First-principles data

According to a search for surface states (r2SCAN), Ga2AlN3 (space group Imm2) (face: (1 0 0)) has a calculated energy range of the band gap covered by surface states of 0.49 eV, a calculated band gap narrowing due to occupied surface states of 0.24 eV and a calculated intrusion of empty surface bands into the bulk gap of 0.25 eV.